Computed values

[r2SCAN meta-GGA] interstitial H at the coincidence interface of B20 CoSi(001) with bcc Ta(110), most stable site, one solute atom per 1.15 nm², matched at 6:15 surface cells, rotated by 1°, Ta strained by 2.7% and -3.2% (remark: an idealized interface, with no sites tried inside the Ta; the host has moments that may be an artifact; the interface was relaxed in a higher electronic state): solute-to-nearest-Ta distance for the H solute = 1.95 Å, q_Bader of the H solute = -0.70 e, site volume of the H solute from Voronoi tessellation = 10.6 Å³